Simulation summary

We ran HSE06 hybrid DFT on H interstitial near the nitrided SiO₂/4H-SiC interface on the polar faces (4.7 Å into the 4H-SiC from interface 2, the C face, (000-1), of 4H-SiC against nitrided SiO2, bonded to 1 C at charge +1, bonded to 4 Si at charge -1) (remark: one site in one model; a metastable level; this method missed its lab check; includes rebonding) and found that its vertical 0 → +1 trap level referenced to the VBM of 4H-SiC is -0.18 eV, its relaxation energy after the vertical transition from charge 0 to +1 is 2.52 eV and its configuration-coordinate difference ΔQ between the +1 and 0 charge states is 1.8 amu^½ Å.